Crystal & Space group & Theory & Result \\
\hline
Ca3BiRu4O14 & R-3m, #166 & DFT-r2SCAN & magnitude of e²qQ/h at the Bi site 473 MHz; highest Bi NQR frequency 78.9 MHz \\
K2Na2ThSe4 & C2/m, #12 & r2SCAN+rVV10 & magnitude of e²qQ/h at the Na site 1.71 MHz; highest Na NQR frequency 0.965 MHz; V_zz(Th) 17.1 ×10²¹ V/m²; EFG asymmetry (Th) 0.74; magnitude of e²qQ/h at the Th site 1284 MHz; highest Th NQR frequency 354 MHz \\